Computed values

ωB97M-V/SMD//B3LYP-D4 run on hydrolysis of the Si–O bond in the SiO2 cluster model Si(OSiH3)(OH)2-OSiH3 by H2O in aqueous solution, 6 further explicit waters, in pure water, associative path (remark: this method missed its lab check) finished: Gibbs free energy of activation ΔG‡ at 25 °C for the greatest climb from the reactants or any previously reached minimum = 76.8 kJ/mol, log10 k (Eyring, per bond, k in s⁻¹, 25 °C, pure water) = -0.7
DD-r2SCAN + one-dimensional multiphonon theory with HSE06 coupling run on monoclinic ZrO2 in P21/c, Sn on Zr's site, net spin 1 μB at charge +1 and 0 μB at charge 0 (remark: the carrier changes its orbital on the way; the host also self-traps holes; from an extrapolated curve; near or past the s-wave limit, so it only shows fast capture; such values missed their lab check badly, and real capture can be far faster) finished: σp(T = 300 K) for direct multiphonon capture of a hole at a defect of charge 0 = 2.2e-14 cm²